When the reaction InCH3(g) + H* → InH(CH3)* (insertion in a surface bond) at a surface P atom on InP(001) 2×2 surface under H coverage (one H on each dimer, 1.39 nm² cell) is calculated with RPBE//r2SCAN+rVV10 (remark: not checked against measurements; a lower path may exist), the E<sub>a</sub> (relative to the adsorbed state) is 0.65 eV, the transition-state energy relative to the separated reactants is 0.63 eV and the activation energy of the reverse reaction is 1.01 eV. When the reaction MoOCl4 → MoOCl4* (with its Mo=O added across a bond of the surface's Si, which opens) on dehydrated a-SiO<sub>2</sub> (1.4 free OH nm⁻², strained and exposed Si) (1.45 nm² cell) is calculated with optB88-vdW//r2SCAN+rVV10 (remark: r2SCAN+rVV10 missed its lab check on barriers; one patch of a glass that a learned potential made; the slab has a lower form), the activation energy E<sub>a</sub> referenced to the adsorbed state is 0.39 eV and the transition-state energy relative to the separated reactants is -0.50 eV. We ran r2SCAN+rVV10 on the ligand transfer F* + Si(CH3)4 → CH3* + SiF(CH3)3, which hands CH3 to a top Hf atom (originally bonded to 5 F and 3 O) on surface-fluorinated monoclinic HfO<sub>2</sub>(-111) (F coverage: 18.3 atoms/nm²) (1.31 nm² cell) (remark: this method missed its lab check on barriers; a higher saddle may lie on the way; other bonds change too; the starting site has a lower form; the surface is metastable, as it has a lower form) and found that its activation energy E<sub>a</sub>, referenced to the adsorbed state is 1.58 eV, its transition-state energy relative to the separated reactants is 1.18 eV and its barrier for the reverse step, starting from the adsorbed products is 0.90 eV. When the reaction NH3(g) → NH2* + H* (dissociative adsorption; NH2 goes to the Al rest atom and H to the Al adatom) at an adatom and the nearest rest atom (bare Al and bare Al) on clean AlN(0001) (2×2) Al-adatom surface (1.00 nm² cell) is calculated with RPBE//r2SCAN+rVV10 (remark: r2SCAN+rVV10 missed its lab check on barriers), the forward barrier from the adsorbed state is 0.92 eV, the transition-state energy relative to the separated reactants is -0.48 eV and the activation barrier for the reverse reaction is 0.85 eV. We ran rev-vdW-DF2 on r2SCAN+rVV10 geometries on the reaction Si-O + H2O → Si-OH + H-O of one molecule with one Si-O bond in phosphosilicate glass with one P to eight Si (modelled as Si32P4O74) (mean over 3 typical bonds) (remark: barely checked against measurements; the glass is a bond-switching model; probably about 0.2 eV too low, to judge by coupled cluster on molecules) and found that its ΔE‡ relative to the molecule's lowest minimum beside the bond is 1.63 eV. When the etch step (*Ge)(*Si)SiCl2 + HCl(g) → (*Si)SiCl3 + *GeH (HCl breaking the Si-Ge back bond; once the site has reacted with 1 HCl) on Si0.5Ge0.5(100)-(2×1), with one Cl on each dimer atom (1.22 nm² cell) is calculated with HSE06-D3(BJ)//r2SCAN+rVV10 with a ωB97M-V cluster correction (remark: r2SCAN+rVV10 missed its lab check on barriers; includes the strain of a crowded layer; one random arrangement of the alloy), the activation energy E<sub>a</sub>, referenced to the adsorbed state is 2.02 eV, the transition-state energy relative to the separated reactants is 1.85 eV and the overall barrier (largest rise from any state to a later one) is 2.02 eV. When the reaction PH3(g) → PH2* + H* (dissociative adsorption) at neighbouring atoms of two dimers in one row (bare Si and bare Si) on otherwise H-passivated Si(001)-2×1 surface (2.36 nm² cell) is calculated with r2SCAN+rVV10 (remark: this method missed its lab check on barriers), the E<sub>a</sub> (relative to the adsorbed state) is 0.05 eV, the transition-state energy relative to the separated reactants is -0.91 eV and the activation energy of the reverse reaction is 1.67 eV. When the reaction BH3(g) → BH2* + H* (dissociative adsorption) at the two atoms of one dimer (bare Ge and bare Ge) on unpassivated, adsorbate-free Ge(001) surface, 2×1 (2.56 nm² cell) is calculated with rev-vdW-DF2//r2SCAN+rVV10 (remark: r2SCAN+rVV10 missed its lab check on barriers), the E<sub>a</sub> (relative to the adsorbed state) is 0.18 eV and the transition-state energy relative to the separated reactants is -1.01 eV. We ran ωB97M-V//r2SCAN+rVV10 on the reaction Si-H* + SiMe3(NMe2) → Si-NMe2* + SiHMe3 (SiMe3(NMe2) = (dimethylamino)trimethylsilane) on Si-H/NH-terminated β-Si<sub>3</sub>N<sub>4</sub>(0001) (6.0 and 6.0 nm⁻², respectively) (1.50 nm² cell) (remark: r2SCAN+rVV10 missed its lab check on barriers) and found that its activation energy E<sub>a</sub> referenced to the adsorbed state is 2.20 eV and its transition-state energy relative to the separated reactants is 1.53 eV. We ran optB88-vdW//r2SCAN+rVV10 on the reaction [C2H3O2]* + Hf(NMe2)4 → NMe2* + [C2H3O2]Hf(NMe2)3* (Hf(NMe2)4 = tetrakis(dimethylamido)hafnium) at a full inhibitor layer of acetic acid (bound by AcOH + OH* → C2H3O2* + H2O; 4.1 per nm²) on amorphous MoO3 with 4.1 OH per nm² (a model of molybdenum's native oxide) (1.46 nm² cell) (remark: not checked against measurements; a lower path may exist; from a constrained structure, not a true saddle; includes a rearrangement of the surface; one patch of a glass that a learned potential made; the reference layer relaxed to a lower form) and found that its activation energy E<sub>a</sub> referenced to the adsorbed state is 0.19 eV. We ran HSE06-D3(BJ)//r2SCAN+rVV10 on the reaction O-H* + SiMe3(NMe2) → O-SiMe3* + HNMe2 (first ligand exchange) on hydroxylated α-Al<sub>2</sub>O<sub>3</sub>(0001) with 15.3 bridging OH/nm² (1.37 nm² cell) (remark: r2SCAN+rVV10 missed its lab check on barriers; a higher saddle may lie on the way; a lower path may exist; no saddle was found; the by-product is still bonded) and found that its E<sub>a</sub> (relative to the adsorbed state) is 2.06 eV. When the etch step *CoBr + *Br → CoBr2(g) (the Co is an adatom, and takes Br from the terrace) on Co(0001) with 1.2 Br/nm² on the terrace (0.84 nm² cell) is calculated with RPBE//r2SCAN+rVV10 (remark: not checked against measurements; a higher saddle may lie on the way; the saddle may be that of another motion), the activation energy barrier is 0.15 eV and the barrier for the reverse step, starting from the adsorbed products is 0.01 eV.